crystal & symmetry & system & theory & remark & result \\
\hline
cleavage of the B–O bond in the borosilicate glass model cluster BF2–OSi(OH)3 by aqueous F⁻ & - & 3 additional explicit water molecules, 1 M etchant, associative mechanism & ωB97M-V/SMD//B3LYP-D4 & this method missed its lab check & Gibbs energy of the reactant complex relative to the separated reactants (25 °C) 17.8 kJ/mol; Gibbs energy of the first intermediate relative to the separated reactants (adduct, 25 °C) -47.0 kJ/mol; Gibbs energy of the second transition state relative to the separated reactants (H transfer, 25 °C) 25.0 kJ/mol; Gibbs energy of the second intermediate relative to the separated reactants (adduct, 25 °C) -0.4 kJ/mol; Gibbs energy of the third transition state relative to the separated reactants (B-F forms and B-O breaks, 25 °C) 53.9 kJ/mol; Gibbs energy of the product complex relative to the separated reactants (25 °C) -68.8 kJ/mol \\
gaseous SiCl(OSiMe3) & - & name: chloro(trimethylsiloxo)silicon & ωB97M-V//ωB97X-D3(BJ) & not checked against measurements & adiabatic ionization energy 8.75 eV \\
gaseous CHF2O & - & name: difluoromethoxy radical & binary-encounter-Bethe (BEB) theory on Hartree-Fock orbitals with an ωB97M-V threshold & not checked against measurements & electron-impact ionization rate coefficient (Maxwellian electrons, kT = 2 eV) 8.8e-18 m³/s; electron-impact ionization rate coefficient (Maxwellian electrons, kT = 3 eV) 1.5e-16 m³/s; electron-impact ionization rate coefficient (Maxwellian electrons, kT = 5 eV) 1.9e-15 m³/s; electron-impact ionization rate coefficient (Maxwellian electrons, kT = 10 eV) 1.7e-14 m³/s \\
SnNi2Zr2 & P42/mnm & r2SCAN-optimized geometry & LAK + Boltzmann transport with a constant mean free path & the same calculation in r2SCAN missed its lab check; the mean Hall coefficient's sign depends on the scattering that is assumed & ordinary weak-field Hall coefficient at 295 K (negative if electron-like) (field along a) -3.98 ×10⁻¹⁰ m³/C; ordinary weak-field Hall coefficient at 295 K (negative if electron-like) (field along c) 8.33 ×10⁻¹⁰ m³/C; ordinary weak-field Hall coefficient at 295 K (negative if electron-like) (averaged over directions) 0.121 ×10⁻¹⁰ m³/C \\
GaLi & Fd-3m & r2SCAN-optimized geometry & r²SCAN + Boltzmann transport with a constant relaxation time & this method missed its lab check on Hall coefficients for a constant mean free path; may not be converged & ordinary weak-field Hall coefficient at 295 K (negative if electron-like) 109 ×10⁻¹⁰ m³/C \\
gaseous BH(NMe2)2 & - & name: bis(dimethylamino)borane & ωB97X-D3(BJ) & - & B-H distance (center to ligand) 1.205 Å; B-N distance (center to ligand) 1.420 Å; H-B-N angle 117 degrees; N-B-N angle 127 degrees \\
Si-doped polar orthorhombic (Pca2_1) ZrO2 with Si on 6.25% of the cation sites and uncompensated vacancies on 1.56% of the O sites & - & relaxed lattice parameters and positions (zero stress), one Zr30Si2O63 SQS, no configurational averaging & HSE06 & not checked against measurements & lattice constant a 5.291 Å; lattice constant b 5.040 Å; lattice constant c 5.049 Å \\
copper (Cu) & Fm-3m & Mn_Cu + H_i defect complex, cell with 108 lattice sites, defect–defect distance 1.93 Å, 4 bridging host atoms, H 5-fold coordinated to Cu & r²SCAN & - & shortest H-Cu distance 1.77 Å \\
bare W(110) & - & reaction [S]* + Ru(tmm)(CO)3 → [S]Ru(tmm)(CO)2* + CO (Ru(tmm)(CO)3 = tricarbonyl(trimethylenemethane)ruthenium) at a full inhibitor layer of butanethiol (bound by BuSH → C4H9* + S* + ½ H2; 2.7 per nm²), less one molecule per cell,, 1.48 nm² cell, gas at 10 Pa & transition-state theory on r²SCAN+rVV10 & not checked against measurements; a lower path may exist; an upper limit; assumes that the by-product leaves freely; from a constrained structure, not a true saddle; other bonds change too; the final products' energy is unknown; the top may be a constrained point on the way into the layer; with estimated vibrations & log10 of the net rate per site in s⁻¹, ignoring competing reactions (150 °C) -28.1; log10 of the net rate per site in s⁻¹, ignoring competing reactions (250 °C) -20.1; log10 of the net rate per site in s⁻¹, ignoring competing reactions (350 °C) -14.7 \\
amorphous In-Ga oxide (In:Ga = 1:1) & - & O atom (bonded to 1 In and 2 Ga at 1.84 to 2.32 Å), defect-free, quenched sample 3 & HSE06 on r²SCAN geometries & such values missed their lab check; a learned potential made the glass & quadrupole coupling C_Q of ¹⁷O 5.51 MHz \\
4H-polytype SiC, (000-1) surface with bilayer steps, remaining dangling bonds terminated by H & - & reaction C3H8(g) → CH(CH3)2* + H* (dissociative adsorption; CH(CH3)2 goes to the Si atom and H to the C atom) at an atom of a step's edge and the lower terrace's nearest (bare Si and bare C), A = 2.62 nm² per surface cell & r²SCAN+rVV10 & not checked against measurements & adsorption energy before reaction (negative if bound) -0.33 eV; reaction energy (from the separated reactants to the product) -2.57 eV \\
elementary step SiHCH2CHCH2* → SiCH2CHCH2* + H* on the Ni-terminated (100) surface of δ-Ni2Si (axes b < a < c) & - & - & r²SCAN+rVV10//rev-vdW-DF2 & the same calculation in rev-vdW-DF2 missed its lab check & activation barrier from the adsorbed reactant 0.28 eV \\
the gas-phase reaction Hf(CH3)2Cp2 + Si(OH)(NH2)3 → Hf(OSi(NH2)3)(CH3)2Cp + CpH & - & second reactant: a molecular model of a silanol on nitride; surface modeled: silicon nitride & ωB97X-D3(BJ) & - & activation entropy at 298 K and 1 bar (from separated reactants, singlet path) -195.3 J/(mol K); zero-point contribution to the activation enthalpy (from separated reactants, singlet path) -11.7 kJ/mol \\
SiOCH model surface of methylated a-SiO2 (2.8 Si-CH3/nm², 1.4 OH/nm²) & - & MoO2Br2 adsorbed, 1.45 nm² slab cell, gas phase at 10 Pa & transition-state theory on rev-vdW-DF2//r²SCAN+rVV10 & not checked against measurements; one patch of a glass that a learned potential made; the slab may have a lower form & log10 of the equilibrium fractional coverage by the intact molecule, ignoring reactions (250 °C) -8.4 \\
Al(111) (clean surface) & - & W atom (in F5W; bonded to 5 F, and to 2 Al of the surface) of reacted WF6 (split into F5W (on Al) and F (on Al)), surface coverage 0.91 nm⁻² & r²SCAN+rVV10 & other products may be lower & shortest bond length W-F 1.85 Å; longest bond length W-F 2.29 Å; shortest bond length W-Al (to the surface) 2.55 Å; longest bond length W-Al (to the surface) 3.11 Å; height above the adsorbate-free surface's top heavy atom 2.4 Å \\
ZnEt2 adsorbed on Ge(100)-(2×1), with one H on each dimer atom & - & coverage 0.78 per nm², reacted: split into ZnC2H5 (on Ge) and C2H5 (on Ge), 1 Zn-C bond opened & ωB97M-V//r²SCAN+rVV10 & not checked against measurements; other products may be lower & reactive adsorption energy from the gas (negative if exothermic) -0.88 eV \\